Calculated properties

GGA-PBEsol gives HfSi₃O₈ [P3m1, No. 156] a formation enthalpy of -2.9 eV per atom. r²SCAN gives HfZrTiSiO₈ [P2, No. 3] (+1% biaxial strain in the (100) plane) (remark: doubtful) a conduction-band effective mass of 1.21 m_e.